According to r²SCAN, the 11 non-hydroxyl O atoms (those within 4 Å of the defect) at interstitial H (charge -1; as a hydroxyl; nearest metals Ga at 2.4 Å, In at 2.5 Å, In at 2.8 Å, In at 3.0 Å and In at 3.6 Å) in amorphous InGaZnO_x (In/Ga/Zn molar ratio 3/2/1) (remark: not checked against measurements; a learned potential made the glass; it may ionize in a larger cell; metals trap two of the electrons, and in HSE06 such forms are almost never as stable as charge +1; without the cell's charged background, about 0.2 eV higher per unit of positive charge) has a mean O 1s binding energy shift in the initial-state approximation, relative to the same atoms without the defect of -0.09 eV.